Simulation summary

crystal & space group & method & Debye temperature derived from elastic moduli [K] \\
\hline
SrCaCl2 & R-3m & LDA & 156.9 \\
Bi2ClInTe4 & #12 & PET-MAD-S 1.6 (machine-learned potential) & 134.0 \\
ordered In0.75Al0.25As & #121 & PBEsol & 264.2 \\
CaNiSi2 & #166 & HSE06 & 478.4 \\
F8HgSr3 & #221 & PET-OMAD-S (machine-learned potential) & 261.5 \\
GeNiPtSi & #26 & PBEsol & 379.7 \\
ClFH4Mg2Rb2 & #139 & PET-MAD-S 1.6 (machine-learned potential) & 404.5 \\
Al3CuRu2 & #65 & PBEsol & 525.3 \\